Computed values

TiN(100) (clean surface), reaction MoCl5 → MoCl4* + Cl* at a full inhibitor layer of acetone (bound by acetone → C3H5O* + ½ H2; 3.4 per nm²), 1.78 nm² cell
functional: r2SCAN+rVV10
remark: not checked against measurements; from a constrained structure, not a true saddle
ΔETS (vs. separated reactants): -3.47 eV
ΔETS = ETS(with inhibitor) − ETS(without inhibitor), best site on each surface: 2.16 eV

clean ruthenium (0001) surface, reaction [C4H10O3P]H* + Hf(NEtMe)4 → [C4H10O3P]Hf(NEtMe)3* + HNEtMe (Hf(NEtMe)4 = tetrakis(ethylmethylamido)hafnium) at a full inhibitor layer of butylphosphonic acid (bound by BuPO3H2 → PC4H10O3* + ½ H2; 5.7 per nm²), less one molecule per cell,, 1.57 nm² cell, gas at 10 Pa
functional: transition-state theory on optB88-vdW//r2SCAN+rVV10
remark: not checked against measurements; a chelated product may be lower; a product has no bond to the surface, and might desorb; the reference layer relaxed to a lower form; the separated products may be too high; with estimated vibrations
log10 k_des (k_des in s⁻¹) for the gaseous product at 250 °C: 9.3

bare cubic TaN(100), distorted, HfCl4 adsorbed on a full inhibitor layer of ethanol (bound by EtOH → C2H5O* + ½ H2; 7.8 per nm²), 1.54 nm² cell
functional: r2SCAN+rVV10
remark: not checked against measurements; its electronic state is in doubt; the ideal slab's distortion is peculiar to this cell
energy change on adsorption of the intact molecule (negative if bound): -0.37 eV

clean tungsten (110) surface, reaction WOCl4 → WOCl3* + Cl* at a full inhibitor layer of aniline (bound by aniline → C6H6N* + ½ H2; 2.7 per nm²), 1.48 nm² cell
functional: rev-vdW-DF2//r2SCAN+rVV10
remark: not checked against measurements; from a constrained structure, not a true saddle; the adsorbed precursor is ionized, so this holds only at about one per cell
activation energy from the adsorbed state: 0.42 eV

Cu2O(100) with 5.6 bridging OH per nm² (a model of copper's native oxide), reaction O-[C4H12NSi]* + HfCl4 → O-HfCl3* + [C4H12NSi]Cl at a full inhibitor layer of bis(dimethylamino)dimethylsilane (bound by SiMe2(NMe2)2 + H* → SiC4H12N* + C2H7N; 1.4 per nm²), less one molecule per cell,, 1.43 nm² cell, gas at 10 Pa
functional: transition-state theory on rev-vdW-DF2//r2SCAN+rVV10
remark: not checked against measurements; with estimated vibrations
log10 of the rate constant from the adsorbed state in s⁻¹ at 250 °C: -5.8

a-HfO₂ with an OH site density of 6.7 sites/nm², reaction Ge2H6 → GeH2(GeH3)* + H*, 1.19 nm² cell
functional: HSE06-D3(BJ)//r2SCAN+rVV10
remark: r2SCAN+rVV10 missed its lab check on barriers; one patch of a glass that a learned potential made; other bonds change too
activation energy from the adsorbed state: 1.52 eV
ΔETS (vs. separated reactants): 0.70 eV

clean copper (111) surface, reaction [C2H2N3]* + Ru(EtCp)2 → EtCp* + [C2H2N3]Ru(EtCp)* (Ru(EtCp)2 = bis(ethylcyclopentadienyl)ruthenium) at a full inhibitor layer of 1,2,4-triazole (bound by triazole → C2H2N3* + ½ H2; 5.4 per nm²), 1.48 nm² cell
functional: rev-vdW-DF2//r2SCAN+rVV10
remark: not checked against measurements; from a constrained structure, not a true saddle; its electronic state is in doubt
ΔETS (vs. separated reactants): 3.61 eV
activation energy from the adsorbed state: 4.39 eV

wurtzite CoO(0001) with 5.7 bridging OH per nm² (a model of cobalt's native oxide), reaction Ru(acac)2(CO)2 → RuC12H14O6* (in which the surface's O-H bond parts; Ru(acac)2(CO)2 = bis(acetylacetonato)dicarbonylruthenium), 1.40 nm² cell
functional: r2SCAN+rVV10
remark: this method missed its lab check on barriers
ΔETS (vs. separated reactants): -0.10 eV

amorphous MoO₃ with an OH density of 4.1 nm⁻², as a model of native Mo oxide, reaction [C2H3O2]* + MoO2Cl2 → Cl* + [C2H3O2]MoO2Cl* at a full inhibitor layer of acetic acid (bound by AcOH + OH* → C2H3O2* + H2O; 4.1 per nm²), 1.46 nm² cell, gas at 10 Pa
functional: transition-state theory on optB88-vdW//r2SCAN+rVV10
remark: not checked against measurements; a structure isn't fully relaxed; from a constrained structure, not a true saddle; one patch of a glass that a learned potential made; the reference layer relaxed to a lower form; with estimated vibrations
Arrhenius parameter Ea for the rate constant from the adsorbed state at 400 °C: 0.93 eV
log10 of the rate constant from the adsorbed state in s⁻¹ at 400 °C: 6.3
log10 of the reverse rate constant in s⁻¹ at 400 °C: 6.2
log10 of the one-way (forward) rate per site in s⁻¹ at 400 °C, with no reverse reaction: -1.9

disordered RuO2 layer on Ru(0001), with 3.8 OH per nm² (a model of ruthenium's native oxide) versus amorphous SiO2 with 4.1 OH per nm², initial uptake of (cyclopentadienyl)trimethoxohafnium with no inhibitor, precursor at 10 Pa
functional: transition-state theory on rev-vdW-DF2//r2SCAN+rVV10 (no better than guessing on published processes)
remark: this method missed its lab check on sticking probabilities; first steps on ideal surfaces, not a film's selectivity; one patch of a glass that a learned potential made; the slab has a lower form; this approach missed its lab check on selectivity; uptake on oxidised Ru may be too high
decimal log of the ratio of uptake rates on oxidized Ru and on SiO₂ at 150 °C: 0.0
decimal log of the ratio of uptake rates on oxidized Ru and on SiO₂ at 250 °C: 0.1
decimal log of the ratio of uptake rates on oxidized Ru and on SiO₂ at 350 °C: 0.7

a-SiO₂ with an OH site density of 4.1 sites/nm², reaction O-[C3H9Si]* + Y(MeCp)3 → O-Y(MeCp)2* + [C3H9Si]MeCp (Y(MeCp)3 = tris(methylcyclopentadienyl)yttrium) at a full inhibitor layer of (dimethylamino)trimethylsilane (bound by SiMe3(NMe2) + H* → SiC3H9* + C2H7N; 2.8 per nm²), less one molecule per cell,, 1.45 nm² cell, gas at 10 Pa
functional: transition-state theory on ωB97M-V//r2SCAN+rVV10
remark: not checked against measurements; a higher saddle may lie on the way; from a constrained structure, not a true saddle; one patch of a glass that a learned potential made; the slab has a lower form; with estimated vibrations
log10 of the rate constant from the adsorbed state in s⁻¹ at 250 °C: -21.9

clean platinum (111) surface, reaction MoCl5 → MoCl4* + Cl* at a full inhibitor layer of pyridine (bound by pyridine → C5H4N* + ½ H2; 4.2 per nm²), 1.67 nm² cell, gas at 10 Pa
functional: transition-state theory on rev-vdW-DF2//r2SCAN+rVV10
remark: not checked against measurements; a product has no bond to the surface, and might desorb; each molecule is taken to wait as the bound ion; the adsorbed precursor is ionized, so this holds only at about one per cell; the product can fall back, so it assumes a further step that takes 1 s; with estimated vibrations
log10(r_net / s⁻¹) per site at 250 °C, competing reactions neglected: -8.9
log10(r_net / s⁻¹) per site at 400 °C, competing reactions neglected: -7.3
log10(r_net / s⁻¹) per site at 550 °C, competing reactions neglected: -8.2